Task: estimate the r2SCAN result for Ba2CoCuN [P4/mmm].
Answer: V/N 23 Å^3/atom

Task: estimate the r2SCAN result for Y3Al2Sn4 [C2/m] (remark: metallic, and in good metals electrons carry most of the heat).
Answer: Pugh's ductility index (B/G) 1.71, longitudinal acoustic velocity 4.30 km/s, transverse sound velocity 2.47 km/s, mean acoustic wave velocity 2.74 km/s, T_Debye 277 K and minimum lattice thermal conductivity 0.59 W m-1 K-1

Q: What does r2SCAN give for rock-salt SrO [Fm-3m]?
A: The Pugh's ductility index (B/G) is 1.56, the longitudinal acoustic velocity is 5.89 km/s, the transverse sound velocity is 3.46 km/s, the mean acoustic wave velocity is 3.83 km/s, the T_Debye is 442 K and the minimum lattice thermal conductivity is 1.1 W m-1 K-1.
Experiment gives it a longitudinal speed of sound of 5.771 km/s (rock salt, single crystal, 298 K, Hill average from single-crystal constants, ultrasonic pulse), a transverse speed of sound of 3.423 km/s (rock salt, single crystal, 298 K, Hill average from single-crystal constants, ultrasonic pulse) and a Debye temperature of 437.8 K (rock salt, 298 K, from elastic constants, Hill average of single-crystal elastic constants, ultrasonic pulse).

Task: estimate the HSE06 result for C₇H₁₄Br₂O₃ [Pmn2₁].
Answer: calculated E_g^dir 5.98 eV and calculated fundamental gap including spin–orbit effects 5.69 eV

Task: estimate the r2SCAN result for La₆CrO₁₂ [R3̄].
Answer: band-gap shift per unit pressure -3.1 meV/GPa, calculated band gap volume deformation potential 0.40 eV, calculated rate of change of the minimum vertical gap with the natural logarithm of volume 0.40 eV and incompressibility K 128 GPa

Task: estimate the r2SCAN result for CaTa₂N₄ [Cmcm].
Answer: main component V_zz of the EFG tensor at Ca 2.84 ×10²¹ V/m², (V_xx − V_yy)/V_zz at the Ca site 0.53, absolute value of the nuclear quadrupole coupling constant of calcium 2.80 MHz, highest zero-field quadrupole resonance frequency of the Ca nuclei 0.582 MHz, main component V_zz of the EFG tensor at Ta 11.4 ×10²¹ V/m² and (V_xx − V_yy)/V_zz at the Ta site 0.27

Q: What does r²SCAN+rVV10 give for CaLaSeS [R3m]?
A: The reflection dip wavelength λ_dip is 680 nm and the reflectivity at the bottom of the spectral dip is 7 %.

Task: estimate the HSE06 result for SrCo2SbF8 [P-1].
Answer: magnitude of the largest Co magnetic moment within atomic spheres 2.28 μ_B

Task: estimate the r²SCAN+rVV10 shifted to the HSE06 gap result for UIBr2 [Cmcm].
Answer: calculated optical absorption onset relative to E_g 0.05 eV, direct absorption onset at α = 10 μm⁻¹ 2.19 eV and η_max of an ideal 0.5 μm thick solar cell (direct transitions only) 27.4 %

Q: What does r2SCAN give for Sr₄Ga₃Sn [Pmm2]?
A: The calculated fundamental gap including spin–orbit effects is 0.00 eV.

Q: What does r2SCAN give for Ni₃Pt₄Zn [I4/mmm]?
A: The E_f is -0.2 eV per atom.

Task: estimate the r2SCAN result for CaMg3Cu [Cmmm].
Answer: R(450 nm) 76 %, R(550 nm) 79 %, R(633 nm) 81 % and R(650 nm) 81 %

Q: What does r2SCAN give for Y₃CuGa₃ [C2/m]?
A: The R(450 nm) is 39 %, the R(550 nm) is 46 %, the R(633 nm) is 52 % and the R(650 nm) is 52 %.

Task: estimate the r2SCAN result for Ga7Al5 [C2/m].
Answer: shortest Ga–Al distance 2.79 angstrom and shortest Ga–Ga bond length 2.82 angstrom

Task: estimate the r2SCAN result for BaRh₄B [P6/mmm].
Answer: unscreened plasma energy of the conduction electrons 3.40 eV, minimum Drude plasma frequency over polarization directions 3.29 eV, −ε_1/ε_2 at 633 nm 0.25, solar-weighted absorptance of an optically thick sample 37 %, VLT (10 nm film) 20 % and hyperbolic spectral bandwidth Δ(ħω) 0.00 eV

Task: estimate the r2SCAN result for HfTiInC [P-6m2].
Answer: N(E_F) 0.26 per eV per atom